Calculated properties

## InGaZnO₄ (amorphous, quench rate = 270 K/ps), In atom (bonded to 6 O; 3.87 Å from the defect) at an O vacancy (charge +2; the missing O was bonded to 1 In and 3 Zn; nearest metals Zn at 1.9 Å, Zn at 2.1 Å, In at 2.6 Å, Zn at 2.9 Å and Ga at 3.3 Å)
LAK on r2SCAN geometries results
remark: such values missed their lab check, which had only other elements; a learned potential made the glass; includes a lasting rearrangement of the glass
quadrupole coupling C_Q of ¹¹⁵In: 259 MHz